Simulation summary

## Ca2PbSi3O9 [P-1]
r2SCAN results
electrons per atom (filled shells, O 2p): 5.2
band centre from the valence band top (filled shells, O 2p): -2.31 eV